Computed values

When C_i[0] in Ti7WC4 [R3m, no. 160] (24-atom cell) is calculated with DFT-PBE, the electronic DOS in a window of about ±0.4 eV centered on the Fermi energy is 0.513 states/eV per atom. When the (11-20) facet of CrSe [P63/mmc, no. 194] (7.4 Å film) is calculated with DFT-PBE (remark: not the ground state), the electronic DOS in a window of about ±0.4 eV centered on the Fermi energy is 0.603 states/eV per atom, the spin polarisation near the Fermi level is 42.26 % and the maximum site-projected spin moment is 4.069 μ_B. When Mn_Cr in Mo3CrN4 [P-6m2, no. 187] (1 in 4) is calculated with DFT-PBEsol, the electronic DOS in a window of about ±0.4 eV centered on the Fermi energy is 0.530 states/eV per atom, the spin polarisation near the Fermi level is 13.92 % and the maximum site-projected spin moment is 2.154 μ_B. When HfTa4C5 [C2/m, no. 12] is calculated with r2SCAN+D3(BJ), the electronic DOS in a window of about ±0.4 eV centered on the Fermi energy is 0.265 states/eV per atom. We ran DFT-PBEsol on Al_Ni in YNi2Si2 [I4/mmm, no. 139] (1 in 10) and found that its electronic DOS in a window of about ±0.4 eV centered on the Fermi energy is 0.527 states/eV per atom. We ran DFT-PBEsol on a neutral B interstitial in MoB4 [Immm] (25-atom cell) and found that its electronic DOS in a window of about ±0.4 eV centered on the Fermi energy is 0.155 states/eV per atom. When Pb_Zr in HfZrCN [R3m, no. 160] (25% Pb) is calculated with DFT-PBE, the electronic DOS in a window of about ±0.4 eV centered on the Fermi energy is 0.275 states/eV per atom. We ran rev-vdW-DF2 on a neutral Ta-on-Si antisite (site 4 of 4) in TaSi2C3 [P3m1] (48-atom cell) and found that its electronic DOS in a window of about ±0.4 eV centered on the Fermi energy is 0.189 states/eV per atom. We ran WC on C_N (next to 4 Nb and 2 Ti) in TiNbN2 [Pmm2, no. 25] (25% C) and found that its electronic DOS in a window of about ±0.4 eV centered on the Fermi energy is 0.656 states/eV per atom. When Sc6FeSb2 [P-62m, no. 189] is calculated with DFT-PBEsol, the electronic DOS in a window of about ±0.4 eV centered on the Fermi energy is 0.978 states/eV per atom. When ZnGeAs2 [R3m, no. 160] is calculated with revPBE+D3(BJ), the electronic DOS in a window of about ±0.4 eV centered on the Fermi energy is 0.169 states/eV per atom. When Sn substituting for Ta (site 1 of 3) in Ta3NbC3 [R3m] (8.33% Sn) is calculated with DFT-PBEsol, the electronic DOS in a window of about ±0.4 eV centered on the Fermi energy is 0.346 states/eV per atom. When Pb_Sn in body-centered tetragonal Sn [I4/mmm, no. 139] (6.25% Pb) is calculated with r2SCAN+rVV10 (remark: doubtful), the electronic DOS in a window of about ±0.4 eV centered on the Fermi energy is 0.479 states/eV per atom. When TiPdGe [P31m, no. 157] is calculated with DFT-PBE, the electronic DOS in a window of about ±0.4 eV centered on the Fermi energy is 0.661 states/eV per atom. When a neutral Pt vacancy in PtPdNi2 [Pmmm] (32-atom cell) is calculated with DFT-PBE, the electronic DOS in a window of about ±0.4 eV centered on the Fermi energy is 1.483 states/eV per atom, the spin polarisation near the Fermi level is -53.09 %, the M_tot per cell is 17.34 μ_B and the maximum site-projected spin moment is 0.850 μ_B. When C_B in Ni2B [I4/mcm, no. 140] (1 in 8) is calculated with WC, the electronic DOS in a window of about ±0.4 eV centered on the Fermi energy is 0.658 states/eV per atom. We ran vdW-DF-cx on P_Se in 1T-PtSe2 [P-3m1, no. 164] (5.56% P) (remark: doubtful: the average over energy may be far from the value at the Fermi level itself, and can even change the other way) and found that its electronic DOS in a window of about ±0.4 eV centered on the Fermi energy is 0.256 states/eV per atom. We ran DFT-PBE on Ru_Fe in FeCo3B2 [Fmm2, no. 42] (1 in 6) and found that its electronic DOS in a window of about ±0.4 eV centered on the Fermi energy is 0.944 states/eV per atom, its spin polarisation near the Fermi level is -45.76 %, its M_tot per cell is 30.08 μ_B and its maximum site-projected spin moment is 2.123 μ_B. We ran DFT-PBE on a neutral Ir vacancy in fcc Ir [Fm-3m] (27-atom cell) and found that its electronic DOS in a window of about ±0.4 eV centered on the Fermi energy is 1.046 states/eV per atom. When Pt2AgZn [Pmmm, no. 47] (under +1% of biaxial strain in the (100) plane ({100} on the underlying tetragonal axes)) is calculated with DFT-r2SCAN, the electronic DOS in a window of about ±0.4 eV centered on the Fermi energy is 0.334 states/eV per atom. When Y_Sr in Sr2CuO3 [Immm, no. 71] (10% Y) is calculated with DFT-PBEsol, the electronic DOS in a window of about ±0.4 eV centered on the Fermi energy is 0.168 states/eV per atom. We ran DFT-PBE on HfTiTe10 [Amm2, no. 38] and found that its electronic DOS in a window of about ±0.4 eV centered on the Fermi energy is 0.183 states/eV per atom. When Ca_La in LaB6 [Pm-3m, no. 221] (1 in 8) is calculated with DFT-r2SCAN, the electronic DOS in a window of about ±0.4 eV centered on the Fermi energy is 0.126 states/eV per atom. When Te_Mo[0] in MoVS2Te2 [P3m1, no. 156] (24-atom cell) is calculated with DFT (LDA), the electronic DOS in a window of about ±0.4 eV centered on the Fermi energy is 0.512 states/eV per atom, the spin polarisation near the Fermi level is -14.65 %, the M_tot per cell is 2.685 μ_B and the maximum site-projected spin moment is 0.738 μ_B.